Computed values

crystal; system; method; remark; final-state contribution to the Si 2p core-level shift relative to the mean line inside defect-free 4H-SiC [eV]
SiO₂/4H-SiC(11̄00) interface; "Si atom (bonded to 4 O at 1.58 to 1.84 Å; 3.2 Å from the defect's centre; 5.9 Å into the amorphous SiO2 from the other interface) at an O vacancy (charge +2; 4.6 Å into the amorphous SiO2 from the interface) in a stack"; PBEsol ΔSCF on HSE06 geometries; "atoms' shifts narrowly missed their lab check; one small model of the interface; atoms move off their sites; a final state kept from drawing electrons into an empty level; the frozen core made Si's shifts 12% too large in test molecules; includes this model's interface dipole"; 1.48